DFT results

PbSn4 (I-4m2) by DFT (PBEsol) -> K$_{0}$ 38 GPa
InGaSeTe (R3m, no. 160) by PBE+D3(BJ) -> K$_{0}$ 27 GPa
SnO$_{2}$ (P3$_{1}$21, no. 152) by MACE-MPA-0 (machine-learned potential) -> K$_{0}$ 5 GPa [experiment: SnO2 (rutile, P42/mnm): bulk modulus 212.3 GPa]
In6Se3Te2S (Cm) by PBE+D3(BJ) -> K$_{0}$ 25 GPa
W$_{2}$MoS$_{4}$Se$_{2}$ (Cm, no. 8) by PET-OMat-S+D3(BJ) (machine-learned potential) -> K$_{0}$ 56 GPa
MgSiO$_{3}$ (C2/m, no. 12) by rigid-ion Morse (force field) -> K$_{0}$ 145 GPa [experiment: MgSiO3 (ilmenite): bulk modulus 212 GPa (isothermal)]
Ti$_{2}$CuAl (Pmmm, no. 47) by DFT (PBE) -> K$_{0}$ 117 GPa
Al$_{3}$GaPN$_{3}$ (P6$_{3}$mc, no. 186) by PET-MAD-S 1.6+D3(BJ) (machine-learned potential) -> K$_{0}$ 168 GPa
C$_2$GaV (R3m) by PET-OMat-S (machine-learned potential) -> K$_{0}$ 155 GPa
BiSbSTe$_{2}$ (Cm, no. 8) by PET-OMAD-S (machine-learned potential) -> K$_{0}$ 26 GPa
CoNi3Ge2Si2 (Pm) by PET-OMat-S (machine-learned potential) -> K$_{0}$ 157 GPa
SrCaC2O6 (R-3) by DFT (PBEsol) -> K$_{0}$ 74 GPa
CeNi$_{2}$GaAs (I4mm, no. 107) by MACE-MPA-0 (machine-learned potential) -> K$_{0}$ 98 GPa
Hf$_{2}$ZrSi$_{3}$N$_{8}$ (P1, no. 1) by PET-OMAD-S (machine-learned potential) -> K$_{0}$ 150 GPa
InGa$_{3}$Se$_{4}$ (Pm, no. 6) by PBE+D3(BJ) -> K$_{0}$ 30 GPa
Al$_{6}$SbP$_{2}$As$_{3}$ (P31m, no. 157) by DFT (PBEsol) -> K$_{0}$ 73 GPa